crystal, space group, case, theory, remark, result
orthorhombic V5Ni (010), "Cmmm, No. 65", 12.0 Å thick, r2SCAN, -, DOS within ~0.2 eV of EF 1.435 states/eV per atom
RuTlF6, R-3, -, RS-DDH, -, computed maximum bandgap in the neighbourhood of the Fermi energy 4.053 eV; computed highest occupied to lowest unoccupied eigenvalue gap 4.053 eV; max. atomic spin moment ms 1.935 μB
tetragonal ZrNi4P2 (001), "P42/mnm, No. 136", 3.5 Å thick, PBEsol, -, surface energy 2.23 J m-2
tetragonal LaScTiIr2 (100), "I-4m2, No. 119", 8.5 Å thick, r2SCAN, -, surface energy 1.41 J m-2
triclinic Mn2V2O7, "P-1, No. 2", -, r2SCAN, -, a-axis length 4.994 Å; unit-cell parameter b 5.405 Å; unit-cell parameter c 5.405 Å
orthorhombic Cu2InSb, "Pmc21, No. 26", -, PBEsol, -, DOS within ~0.4 eV of EF 0.308 states/eV per atom; VRH shear modulus G 28.76 GPa; isotropic Young's modulus in the Voigt–Reuss–Hill (VRH) scheme 77.67 GPa; highest phonon frequency at q = 0 for the cell used in the calculation 197.3 cm⁻¹; Voigt-Reuss-Hill Poisson ratio ν_VRH 0.350; aggregate compressional wave velocity VP 3.836 km/s
monoclinic ZrRuSi, "Cc, No. 9", "neutral Va_Zr (9-fold site), 36-atom host supercell, chemical potentials taken from the elemental phases", r2SCAN, -, energy of formation 4.05 eV
tetragonal Pt2Si, "I4/mmm, No. 139", "Pb_Si, on 1 of 8 sublattice sites", PET-OMat-S (machine-learned potential), -, ΔE_sub 3.02 eV
tetragonal Ga2GeTe, "I-42d, No. 122", -, HSE06, -, computed smallest direct gap 0.952 eV
orthorhombic Ca2Ni4InSb3, "C222, No. 21", "Ba_Ca, on 1 of 6 sublattice sites", r²SCAN+SOC, -, DOS within ~0.4 eV of EF 0.546 states/eV per atom
La4Si3, I-43d, "Ca substituting for La, 12.5% Ca", PBEsol, -, DOS within ~0.4 eV of EF 0.740 states/eV per atom
PdCuSn, I4/mmm, "(001) surface, 6.8 Å film", r²SCAN+SOC, doubtful, vacuum work function 4.57 eV
ZrRuFeSn, F-43m, "(110) surface, 4.4 Å film", r²SCAN+rVV10, -, vacuum work function 3.92 eV
Ba4SeTe3, Cmmm, "neutral Ba vacancy (next to 2 Se and 4 Te), 32-atom cell, from the pure elements", HSE06, doubtful: it includes the strain energy of another functional's geometry, energy of formation 6.97 eV
orthorhombic Ni7AgB4, "Immm, No. 71", near pair, PBEsol, -, DOS within ~0.4 eV of EF 0.585 states/eV per atom; pair interaction energy E_int (negative values indicate attraction) -0.062 eV
hexagonal HfFePd6, "P63/mmc, No. 194", "Au_Pd (site 2 of 2), on 1 of 24 sublattice sites", PBEsol, -, DOS within ~0.4 eV of EF 0.575 states/eV per atom; spin polarization near the Fermi level -30.80 %; total magnetization of the cell 16.23 μB; max. atomic spin moment ms 3.383 μB